atomic H coadsorbed with a pre-existing Cl adlayer (3.9 atoms nm⁻²) on Si-terminated NbSi2(10-12) (supercell area of 1.53 nm²) was studied in rev-vdW-DF2, where its shortest adsorbate-to-substrate H–Si bond distance equals 1.52 Å.